Computed values

When Hf2 S6 Sn1 [No. 164] is calculated with rev-vdW-DF2, the formation energy from the elements is -1.32 eV per atom. We ran PBEsol on Cd1 Se1 Sn1 Te1 [No. 123] and found that its formation energy from the elements is -0.32 eV per atom. When MgCd3Se2Te2 [Cmmm] is calculated with PBEsol, the formation energy from the elements is -0.48 eV per atom. We ran r2SCAN on Be2 F8 K2 Sr1 [No. 166] and found that its formation energy from the elements is -3.61 eV per atom. When cubic Zr3N4 is calculated with PBEsol, the formation energy from the elements is -1.73 eV per atom. When Ba2 Cu1 P2 [No. 36] is calculated with PBEsol, the formation energy from the elements is -0.77 eV per atom. When CdAl2Te4 [P-42m] is calculated with LDA, the formation energy from the elements is -0.40 eV per atom. When S6 Ta1 W2 [No. 8] is calculated with rev-vdW-DF2, the formation energy from the elements is -1.04 eV per atom.